Computed values

- SnSi₆ (No. 160), gallium dopant on a silicon site (site 7 of 12), 2.08% Ga: HSE06 hybrid DFT theoretical maximum bandgap in the neighbourhood of the Fermi energy 0.459 eV, theoretical E_LUMO − E_HOMO 0.000 eV
- CdZn₄Se₂Te₃(112̄0) slab (No. 160), 8.4 Å film: GGA-PBEsol VBM depth below vacuum 5.39 eV
- InAl₂AsSb₂ (No. 1): HSE06 hybrid DFT theoretical maximum bandgap in the neighbourhood of the Fermi energy 0.971 eV, theoretical E_LUMO − E_HOMO 0.971 eV
- monoclinic Gd₂O₃ (No. 12), tantalum dopant on a gadolinium site (site 1 of 3), 1 in 12: GGA-PBEsol substitution energy E_sub 4.30 eV
- Sc₆O₃N₂ (No. 12): LDA (VWN) mean density of states in a window of roughly ±0.4 eV centred on E_F 0.364 states/eV per atom
- MnCo2Ge (Fm-3m), Au substituting for Ge, 1 in 8: r²SCAN+rVV10 mean density of states in a window of roughly ±0.4 eV centred on E_F 0.435 states/eV per atom, spin polarization ratio near the Fermi energy 25.03 %, total magnetic moment per cell 42.97 μ_B, highest spin moment of any atom 3.341 μ_B
- In₂HfCl₂Br₄(001) slab (No. 12), 6.0 Å film: HISS+SOC VBM depth below vacuum 7.30 eV
- TiMo3Te8 (Pmm2), I substituting for Te (site 3 of 4), 1 in 16: DFT-LDA (remark: doubtful: it includes the strain energy of another functional's geometry) substitution energy E_sub -0.92 eV